Simulation summary

In experiments on MnBi (P63/mmc) at ambient pressure, the saturation moment per atom is 1.98 μB (0 K).
Task: estimate the revTPSS result for MnBi (P63/mmc) (at 1.5 GPa).
Answer: magnetic moment 1.7 Bohr magnetons per atom

Q: What does WC give for MnN (Fm-3m, cubic) (remark: not the ground state)?
A: The magnetic moment is 1.3 Bohr magnetons per atom.

Q: What does PBEsol give for spinel Ni₂GeO₄ (+1.6% (001) biaxial strain, out-of-plane dimension fixed)?
A: The magnetic moment is 0.6 Bohr magnetons per atom.

Task: estimate the PBE+D3(BJ) result for GaVO2Se2 (P-6m2) (on the lattice of InVO2Se2).
Answer: magnetic moment 0.1 Bohr magnetons per atom

Q: What does PBEsol give for In₃TiO₆ (R3, rhombohedral) (uniaxial strain ε = +3.6% along [11-20])?
A: The magnetic moment is 0.0 Bohr magnetons per atom.

Q: What does r2SCAN give for Ni₈PtMn₃ (C2/m, monoclinic)?
A: The magnetic moment is 1.3 Bohr magnetons per atom.

Q: What does LAK give for W2CoAl5 (P4/mmm) (+0.5% uniaxial strain along [100])?
A: The magnetic moment is 0.2 Bohr magnetons per atom.

Q: What does PBE+U give for K2Bi2Ni2O7 (P-3m1)?
A: The magnetic moment is 0.0 Bohr magnetons per atom.